First-principles data

Calculations on monoclinic Rh1 Sc5 [C2/m, No. 12] with PBEsol yield an elastic shear modulus of 36 GPa and an elastic modulus of 93 GPa. With r2SCAN, we obtain for tetragonal O1 Se4 Zn5 [I$\bar{4}$m2, No. 119] an elastic shear modulus of 31 GPa and an elastic modulus of 82 GPa.